r2SCAN+rVV10 run on polar o-ZrO2 with 6.25% of the cations replaced by Cr and 1.56% of the O sites left vacant as compensation, stress-free, one quasi-random Zr30Cr2O63 cell, uniform polarization reversal through the tetragonal structure finished: transition-state cell volume normalised by the number of cation sites = 33.88 Å³, calculated bandgap energy (at the transition state) = 1.77 eV
r2SCAN+rVV10 run on wurtzite GaN alloyed with Li and Si at 2.08% and 4.17% of the cation sites, respectively, stress-free, one quasi-random Ga45Si2LiN48 cell finished: crystal volume per cation-sublattice site = 22.40 Å³, lattice parameter ratio c/a = 1.628, internal parameter u averaged over the cell = 0.3769
r2SCAN+rVV10 run on polar orthorhombic (Pca21) HfO2 with Zr on 75% of the cation sites, with the dopants filling adjacent cation planes in turn, normal to the polar phase's a axis, stress-free, Zr24Hf8O64 cell finished: crystal volume per cation-sublattice site = 33.69 Å³, avg. polar displacement of anions vs. ideal fluorite lattice sites = 0.289 angstrom
r2SCAN+rVV10 run on polar orthorhombic Hf0.5Zr0.5O2 (space group Pca2_1) with 3.12% of the cations replaced by Sc and 3.12% by Ta, stress-free, one quasi-random Hf15Zr15ScTaO64 cell, uniform polarization reversal through the tetragonal structure finished: transition-state cell volume normalised by the number of cation sites = 33.46 Å³, calculated bandgap energy (at the transition state) = 4.43 eV
r2SCAN+rVV10 run on co-substituted orthorhombic HfO2 (space group Pbcn, No. 60) with cation-site occupancies of 3.12% Al and 3.12% Gd and 1.56% of the O sublattice unoccupied to balance the charge, stress-free, one quasi-random Hf30AlGdO63 cell finished: crystal volume per cation-sublattice site = 36.06 Å³
r2SCAN+rVV10 run on polar orthorhombic (Pca21) ZrO2 with Ce on 6.25% of the cation sites, (001) film at -1% biaxial strain, one quasi-random Zr30Ce2O64 cell finished: crystal volume per cation-sublattice site = 33.92 Å³, avg. polar displacement of anions vs. ideal fluorite lattice sites = 0.286 angstrom, average in-plane stress (positive = tensile, negative = compressive) = -4.6 GPa
r2SCAN+rVV10 run on tetragonal Hf0.5Zr0.5O2 in P42/nmc with La at 3.12% and Y at 3.12% of the cation sites and O vacancies at 1.56% of the O sites for charge neutrality, stress-free, one quasi-random Hf15Zr15LaYO63 cell (remark: the tetragonal cell is distorted, and is tetragonal only on average) finished: crystal volume per cation-sublattice site = 33.80 Å³
r2SCAN+rVV10 run on polar o-Hf0.5Zr0.5O2 with 6.25% of the cations replaced by Y and 1.56% of the O sites left vacant as compensation, (001) film at +2% biaxial strain, one quasi-random Hf15Zr15Y2O63 cell, uniform polarization reversal with oxygen crossing the cation planes, through Pbcm finished: transition-state cell volume normalised by the number of cation sites = 33.73 Å³, calculated bandgap energy (at the transition state) = 3.58 eV
r2SCAN+rVV10 run on polar orthorhombic (Pca21) Hf0.5Zr0.5O2 with Ga on 18.8% of the cation sites and compensating vacancies on 4.69% of the O sites, stress-free, one quasi-random Hf13Zr13Ga6O61 cell finished: crystal volume per cation-sublattice site = 33.02 Å³, avg. polar displacement of anions vs. ideal fluorite lattice sites = 0.200 angstrom
r2SCAN+rVV10 run on wurtzite AlN alloyed with Gd at 16.7% of the cation sites, (0001) film at -3% biaxial strain, one quasi-random Al40Gd8N48 cell, uniform polarization reversal through the layered hexagonal structure (remark: 4f levels left out) finished: transition-state cell volume normalised by the number of cation sites = 23.21 Å³, (c/a)_TS = 1.747, calculated bandgap energy (at the transition state) = 2.17 eV
r2SCAN+rVV10 run on Ge-doped polar orthorhombic Hf0.5Zr0.5O2 (Pca2₁) with Ge on 6.25% of cation sites, clamped to the polar phase's (001) plane at -1% biaxial strain, in its own lowest orientation, one quasi-random Hf15Zr15Ge2O64 cell finished: crystal volume per cation-sublattice site = 32.97 Å³, average in-plane stress (positive = tensile, negative = compressive) = -4.3 GPa
r2SCAN+rVV10 run on Ti-doped polar orthorhombic ZrO2 (Pca2₁) with Ti on 6.25% of cation sites, (001) film at +1% biaxial strain, one quasi-random Zr30Ti2O64 cell finished: crystal volume per cation-sublattice site = 34.13 Å³, avg. polar displacement of anions vs. ideal fluorite lattice sites = 0.258 angstrom, average in-plane stress (positive = tensile, negative = compressive) = 3.6 GPa
r2SCAN+rVV10 run on Be/O co-substituted wurtzite AlN (2.08% of cation sites Be, 2.08% of anion sites O), stress-free, one quasi-random Al47BeN47O cell, uniform polarization reversal through the layered hexagonal structure finished: transition-state cell volume normalised by the number of cation sites = 19.48 Å³, (c/a)_TS = 1.299, calculated bandgap energy (at the transition state) = 3.93 eV
r2SCAN+rVV10 run on zinc blende Al0.75Sc0.25N with Mg on 4.17% of the cation sites and O on 4.17% of the anion sites, stress-free, one quasi-random Al34Sc12Mg2N46O2 cell finished: crystal volume per cation-sublattice site = 22.77 Å³
r2SCAN+rVV10 run on B1-phase Ga0.75Sc0.25N with Gd occupying 2.08% of cation sites, stress-free, one quasi-random Ga35Sc12GdN48 cell finished: crystal volume per cation-sublattice site = 20.02 Å³
r2SCAN+rVV10 run on polar orthorhombic (Pca21) HfO2 with Y on 6.25% of the cation sites and F on 3.12% of the anion sites, stress-free, one quasi-random Hf30Y2O62F2 cell, uniform polarization reversal through the tetragonal structure (remark: the tetragonal structure is distorted) finished: transition-state cell volume normalised by the number of cation sites = 33.59 Å³, calculated bandgap energy (at the transition state) = 5.13 eV